First-principles data

| Compound | System | Functional | Remark | Result |
|---|---|---|---|---|
| an isolated pair of neutral Cr and Zr atoms | lowest electronic state found, spin-unrestricted | scalar-relativistic r2SCAN | - | spin-squared expectation value ⟨S²⟩ at 1.2 Å 0.00; spin-squared expectation value ⟨S²⟩ at 1.3 Å 0.00; spin-squared expectation value ⟨S²⟩ at 1.4 Å 0.00; spin-squared expectation value ⟨S²⟩ at 1.5 Å 2.01; spin-squared expectation value ⟨S²⟩ at 1.6 Å 2.03; spin-squared expectation value ⟨S²⟩ at 1.8 Å 2.48 |
| free pair of neutral nitrogen and copper atoms | lowest-energy spin-unrestricted solution found | scalar-relativistic r2SCAN | - | spin-squared expectation value ⟨S²⟩ at 0.125 Å 0.00; spin-squared expectation value ⟨S²⟩ at 0.15 Å 0.00; spin-squared expectation value ⟨S²⟩ at 0.2 Å 0.00; spin-squared expectation value ⟨S²⟩ at 0.25 Å 0.00; spin-squared expectation value ⟨S²⟩ at 0.3 Å 0.00; spin-squared expectation value ⟨S²⟩ at 0.35 Å 0.00 |
| free pair of neutral thallium and lead atoms | lowest-energy spin-unrestricted solution found | scalar-relativistic r2SCAN | - | spin-squared expectation value ⟨S²⟩ at 0.45 Å 0.75; spin-squared expectation value ⟨S²⟩ at 0.5 Å 0.76; spin-squared expectation value ⟨S²⟩ at 0.6 Å 3.75; spin-squared expectation value ⟨S²⟩ at 0.7 Å 0.75; spin-squared expectation value ⟨S²⟩ at 0.8 Å 0.75; spin-squared expectation value ⟨S²⟩ at 0.9 Å 0.75 |
| free pair of neutral zinc and tungsten atoms | lowest-energy spin-unrestricted solution found | scalar-relativistic r2SCAN | - | spin-squared expectation value ⟨S²⟩ at 2.4 Å 12.02 |
| free pair of neutral argon and arsenic atoms | lowest-energy spin-unrestricted solution found | scalar-relativistic r2SCAN | - | spin-squared expectation value ⟨S²⟩ at 0.5 Å 8.75; spin-squared expectation value ⟨S²⟩ at 0.6 Å 3.76; spin-squared expectation value ⟨S²⟩ at 0.7 Å 3.76; spin-squared expectation value ⟨S²⟩ at 0.8 Å 3.76; spin-squared expectation value ⟨S²⟩ at 0.9 Å 0.76; spin-squared expectation value ⟨S²⟩ at 1 Å 0.76 |
| free pair of neutral carbon and sulfur atoms | lowest-energy spin-unrestricted solution found | scalar-relativistic r2SCAN | the basis may hold a barely bound electron too tightly | spin-squared expectation value ⟨S²⟩ at 0.15 Å 2.00 |
| free pair of neutral helium and chlorine atoms | lowest-energy spin-unrestricted solution found | scalar-relativistic r2SCAN | - | spin-squared expectation value ⟨S²⟩ at 0.05 Å 0.75; spin-squared expectation value ⟨S²⟩ at 0.07 Å 0.75; spin-squared expectation value ⟨S²⟩ at 0.1 Å 0.75; spin-squared expectation value ⟨S²⟩ at 0.125 Å 0.75; spin-squared expectation value ⟨S²⟩ at 0.15 Å 0.75; spin-squared expectation value ⟨S²⟩ at 0.2 Å 0.75 |
| an isolated pair of neutral Zr and Tl atoms | lowest electronic state found, spin-unrestricted | scalar-relativistic r2SCAN | - | spin-squared expectation value ⟨S²⟩ at 2.4 Å 8.76; spin-squared expectation value ⟨S²⟩ at 2.6 Å 8.76 |
| free pair of neutral arsenic and rubidium atoms | lowest-energy spin-unrestricted solution found | scalar-relativistic r2SCAN | - | spin-squared expectation value ⟨S²⟩ at 0.3 Å 2.00; spin-squared expectation value ⟨S²⟩ at 0.35 Å 2.00; spin-squared expectation value ⟨S²⟩ at 0.4 Å 2.01; spin-squared expectation value ⟨S²⟩ at 0.45 Å 2.01; spin-squared expectation value ⟨S²⟩ at 0.5 Å 2.01; spin-squared expectation value ⟨S²⟩ at 0.6 Å 6.01 |
| free pair of neutral calcium and yttrium atoms | lowest-energy spin-unrestricted solution found | scalar-relativistic r2SCAN | - | spin-squared expectation value ⟨S²⟩ at 0.6 Å 3.75; spin-squared expectation value ⟨S²⟩ at 0.7 Å 3.76; spin-squared expectation value ⟨S²⟩ at 0.8 Å 3.76; spin-squared expectation value ⟨S²⟩ at 0.9 Å 3.76; spin-squared expectation value ⟨S²⟩ at 1 Å 3.76; spin-squared expectation value ⟨S²⟩ at 1.1 Å 8.76 |
| free pair of neutral chlorine and strontium atoms | lowest-energy spin-unrestricted solution found | scalar-relativistic r2SCAN | - | spin-squared expectation value ⟨S²⟩ at 1.1 Å 3.75; spin-squared expectation value ⟨S²⟩ at 1.2 Å 0.78; spin-squared expectation value ⟨S²⟩ at 1.3 Å 0.76; spin-squared expectation value ⟨S²⟩ at 1.4 Å 0.76; spin-squared expectation value ⟨S²⟩ at 1.5 Å 0.75; spin-squared expectation value ⟨S²⟩ at 1.6 Å 0.75 |
| isolated neutral Cs–Cs atom pair | lowest-energy spin-unrestricted solution found | scalar-relativistic r2SCAN | - | spin-squared expectation value ⟨S²⟩ at 0.35 Å 0.00; spin-squared expectation value ⟨S²⟩ at 0.4 Å 0.00; spin-squared expectation value ⟨S²⟩ at 0.45 Å 0.00; spin-squared expectation value ⟨S²⟩ at 0.5 Å 2.00; spin-squared expectation value ⟨S²⟩ at 0.6 Å 2.00; spin-squared expectation value ⟨S²⟩ at 0.7 Å 2.00 |